Computed values

Compound	Case	Functional	Shortest Zn–C separation, defect charge +1 [Å]	Displacement of Zn from the lattice site in charge state +1 [Å]	Shortest Zn–C separation, defect charge 0 [Å]	Displacement of Zn from the lattice site in charge state 0 [Å]	Shortest Zn–C separation, defect charge -1 [Å]	Displacement of Zn from the lattice site in charge state -1 [Å]
4H-SiC	Zn_Si defect, on the 2b site with 4 C neighbours at a mean 1.89 Å	HSE	2.05	0.02	1.97	0.07	2.00	0.08